[DFT-PBE] Ni₂SSe [P6̄m2, no. 187]: lattice constant a = 3.570 Å, lattice constant c = 5.241 Å, density = 6.559 g/cm³, mean distance to the nearest neighbour = 2.428 Å, mean distance from Ni to its 8 nearest neighbours = 2.487 Å
[PBE+D3(BJ)] ScSbSeTe₂, atomically thin sheet: lattice constant a = 4.064 Å, mean distance to the nearest neighbour = 2.877 Å, height between the outermost atoms = 6.881 Å
[PBE+D3(BJ)] NbS2, sheet, two layers, parallel, S over a hollow: lattice constant a = 3.304 Å, mean distance to the nearest neighbour = 2.467 Å, height between the outermost atoms = 9.064 Å, spacing of the two layers' centres = 5.928 Å
[PBE+D3(BJ)] Sb₂SSeI₂ [Pmn2₁, no. 31]: lattice constant a = 4.082 Å, lattice constant b = 8.547 Å, lattice constant c = 10.25 Å, density = 5.651 g/cm³, mean distance to the nearest neighbour = 2.764 Å, mean distance from Se to its 3 nearest neighbours = 2.743 Å
[PBE+D3(BJ)] BiSbTe₃, atomically thin sheet, bilayer, 0° twist, Te atop Te: lattice constant a = 4.283 Å, mean distance to the nearest neighbour = 3.050 Å, height between the outermost atoms = 18.74 Å, spacing of the two layers' centres = 11.23 Å
[PBE+D3(BJ)] Bi2Te3, sheet, two layers, parallel, Te over Bi: lattice constant a = 4.342 Å, mean distance to the nearest neighbour = 3.090 Å, height between the outermost atoms = 18.08 Å, spacing of the two layers' centres = 10.51 Å
[PBE+D3(BJ)] CdCl2, sheet, two layers, turned 180°, Cl over Cl: lattice constant a = 3.841 Å, mean distance to the nearest neighbour = 2.657 Å, height between the outermost atoms = 9.475 Å, spacing of the two layers' centres = 6.547 Å
[DFT-PBEsol] Ga₄N₂PAs [Pm, no. 6]: lattice constant a = 5.929 Å, lattice constant b = 3.526 Å, lattice constant c = 6.146 Å, density = 5.335 g/cm³, mean distance to the nearest neighbour = 2.075 Å, β of the conventional cell = 90.03 °
[DFT-PBEsol] Zr₃CN [R32, no. 155]: lattice constant a = 5.658 Å, lattice constant c = 15.78 Å, density = 6.825 g/cm³, mean distance to the nearest neighbour = 2.273 Å, mean distance from Zr to its 4 nearest neighbours = 2.291 Å
[DFT-PBEsol] SnSiO4 [Pmn21]: lattice constant a = 2.962 Å, lattice constant b = 9.103 Å, lattice constant c = 4.424 Å, density = 5.868 g/cm³, mean distance to the nearest neighbour = 1.859 Å, mean distance from Sn to its 6 nearest neighbours = 2.037 Å
[PBE+D3(BJ)] platinum diselenide, atomically thin sheet, bilayer, 180° twist, Se on top of Se: lattice constant a = 3.703 Å, mean distance to the nearest neighbour = 2.516 Å, height between the outermost atoms = 8.896 Å, spacing of the two layers' centres = 6.239 Å
[PBE+D3(BJ)] molybdenum diselenide, atomically thin sheet, 180°-twisted bilayer with Se in the hollow position: lattice constant a = 3.284 Å, mean distance to the nearest neighbour = 2.529 Å, height between the outermost atoms = 9.788 Å, spacing of the two layers' centres = 6.437 Å
[rev-vdW-DF2] molybdenum ditelluride, atomically thin sheet, 180°-twisted bilayer with Te in the hollow position: lattice constant a = 3.550 Å, mean distance to the nearest neighbour = 2.738 Å, height between the outermost atoms = 10.87 Å, spacing of the two layers' centres = 7.236 Å
[PBE+D3(BJ)] gallium telluride, atomically thin sheet, bilayer, parallel stacking, Te above a hollow site: lattice constant a = 4.076 Å, mean distance to the nearest neighbour = 2.564 Å, height between the outermost atoms = 13.32 Å, spacing of the two layers' centres = 8.307 Å
[PBE+D3(BJ)] niobium diselenide, atomically thin sheet, bilayer, 0° twist, Se atop Se: lattice constant a = 3.423 Å, mean distance to the nearest neighbour = 2.593 Å, height between the outermost atoms = 10.11 Å, spacing of the two layers' centres = 6.739 Å
[DFT-PBE] Ta₂Mo [Fmmm, no. 69]: lattice constant a = 3.243 Å, lattice constant b = 4.734 Å, lattice constant c = 13.59 Å, density = 14.58 g/cm³, mean distance to the nearest neighbour = 2.739 Å, mean distance from Ta to its 14 nearest neighbours = 3.028 Å